First-principles data

free-standing Hf0.5Zr0.5O2 slab (parent phase: antipolar orthorhombic Pbca, orientation: (100), cation layers: 6), hkl relative to a 10.0 Å × 5.2 Å × 5.1 Å cell, alternating Hf and Zr cation planes, each surface covered with 3 H2O per 27 Å² cell by HSE06 on r2SCAN+rVV10 geometries (remark: this method missed its lab check; some molecules are loosely bound and turn easily; sensitive to the arrangement of H; the k-mesh can miss a band edge) -> ionization energy from the bulk VBM at the surface with the higher vacuum level 8.69 eV, ionization energy from the bulk VBM at the surface with the lower vacuum level 7.30 eV
4-cation-layer unsupported (101) slab of anatase TiO2 (space group I41/amd), (2×1) surface cell of 39 Å², 2 H2O adsorbed per side by r2SCAN+rVV10 (remark: not checked against measurements; sensitive to the arrangement of H; the k-mesh can miss a band edge) -> ionisation potential averaged over the two faces 6.58 eV, mean electron affinity of the two faces 3.92 eV, calculated electronic band gap (counting any surface states) 2.65 eV
a free-standing (100) film of 7 cation layers cut from monoclinic (P21/c) ZrO2, bare by r2SCAN+rVV10 (remark: the same calculation in HSE06 missed its lab check; the k-mesh can miss a band edge) -> ionization energy from the bulk VBM at the surface with the higher vacuum level 7.78 eV, ionization energy from the bulk VBM at the surface with the lower vacuum level 7.49 eV
slab model of the orthorhombic Pca21 HfO2 (100) surface (free-standing, 6 cation layers), polar axis c, 1×2 cell, bare, doped with 2 La for Hf and 1 O vacancy per 51 Å² cell, dopants in the middle layers by one-shot HSE06 on r2SCAN+rVV10 orbitals and geometries (remark: not checked against measurements; the doped film is only metastable; the k-mesh can miss a band edge) -> IE (higher-E_vac face) 8.44 eV, ionisation potential referenced to the lower of the two faces' vacuum levels 7.64 eV, electron affinity χ on the side with the higher vacuum level 3.87 eV, electron affinity (EA) on the lower-vacuum-level side 3.07 eV, calculated electronic band gap (counting any surface states) 4.57 eV
unsupported (01-12) slab of corundum-type α-Al2O3 (space group R-3c) containing 8 cation layers, Miller indices referred to a 4.8 × 4.8 × 13.0 Å cell, 3 H2O adsorbed per 24 Å² surface cell on each side by r2SCAN+rVV10 (remark: the same calculation in HSE06 missed its lab check; some molecules are loosely bound and turn easily; sensitive to the arrangement of H; the k-mesh can miss a band edge) -> ionisation energy I from bulk E_v (mean of top and bottom faces) 6.29 eV
a free-standing (110) film of 10 cation layers cut from rock salt (Fm-3m) MgO, 2×2 cell, with 1 NH3 taken up on each face per 50 Å² cell by one-shot HSE06 on r2SCAN+rVV10 orbitals and geometries (remark: not checked against measurements; sensitive to the arrangement of H; the k-mesh can miss a band edge) -> ionisation potential averaged over the two faces 5.69 eV, mean electron affinity of the two faces 1.67 eV, calculated electronic band gap (counting any surface states) 4.02 eV
slab model of the orthorhombic Pca21 HfO2 (111) surface (free-standing, 5 cation layers), polar axis: c, cell: 1x2 (90 Å²), positive face: F⁻ added, negative face: F replaces O, 1 of each per cell by one-shot HSE06 on r2SCAN+rVV10 orbitals and geometries (remark: this method missed its lab check; the k-mesh can miss a band edge) -> depth of the bulk valence band maximum below the vacuum level of the positive polar face 7.97 eV, ionisation energy I from bulk E_v at the surface with negative bound charge 8.68 eV
free-standing (10-10) film of 3 cation layers cut from hexagonal (P-3m1) La2O3, pristine surface, indexed using lattice parameters 3.9, 3.9 and 6.1 Å by r2SCAN+rVV10 (remark: the same calculation in HSE06 missed its lab check; the k-mesh can miss a band edge) -> ionisation energy I from bulk E_v (mean of top and bottom faces) 5.49 eV
unsupported (110) slab of rutile GeO2 (space group P42/mnm) containing 4 cation layers, biaxially strained by -2%, no adsorbates by r2SCAN+rVV10 (remark: the same calculation in HSE06 missed its lab check; the k-mesh can miss a band edge) -> ionisation energy I from bulk E_v (mean of top and bottom faces) 8.78 eV
(001)-oriented freestanding β-Ga2O3 (C2/m) film 6 cation layers thick, 12.2 × 3.0 × 5.8 Å cell setting, 2×1 lateral supercell, uptake of 2 H2O per 37 Å² of each surface by r2SCAN+rVV10 (remark: the same calculation in HSE06 missed its lab check; sensitive to the arrangement of H; the k-mesh can miss a band edge) -> ionisation energy I from bulk E_v (mean of top and bottom faces) 7.02 eV
free-standing (0001) film of 6 cation layers cut from layered hexagonal (P63/mmc) ZnO, pristine surface, indexed using lattice parameters 3.4, 3.4 and 4.4 Å by HSE06 on r2SCAN+rVV10 geometries (remark: this method missed its lab check; the k-mesh can miss a band edge) -> ionisation energy I from bulk E_v (mean of top and bottom faces) 6.36 eV
free-standing (101) slab of tetragonal (P42/nmc) HfO2 with 6 cation layers, indices referred to a 3.6 × 3.6 × 5.2 Å cell, clean surfaces, 2 Y substituting for Hf and 1 O vacancy per 45 Å² surface cell, dopants in the top cation layer by one-shot HSE06 on r2SCAN+rVV10 orbitals and geometries (remark: not checked against measurements; the doped film is only metastable; the k-mesh can miss a band edge) -> E_vac − E_VBM at the surface closest to the dopants 7.71 eV, ionisation energy of the far face 7.82 eV, surface electron affinity on the side of the slab closer to the dopants 1.99 eV, EA (far face) 2.11 eV, calculated electronic band gap (counting any surface states) 5.72 eV
isolated slab with 6 metal-atom layers built from bulk P21/c ZrO2 in the (-111) orientation, clean surfaces, 1 Sr substituting for Zr and 1 O vacancy per 44 Å² cell, dopants in the central layers by r2SCAN+rVV10 (remark: not checked against measurements; the k-mesh can miss a band edge) -> IE (higher-E_vac face) 6.86 eV, ionisation potential referenced to the lower of the two faces' vacuum levels 6.82 eV, electron affinity χ on the side with the higher vacuum level 3.19 eV, electron affinity (EA) on the lower-vacuum-level side 3.16 eV, calculated electronic band gap (counting any surface states) 3.66 eV